Computed values

SnCd2Se2Te (space group No. 156), under 3 GPa | PBEsol | ΔV/V_0 -4.322 %
C16 Al2Cu, under 6 GPa | PBEsol | ΔV/V_0 -4.845 %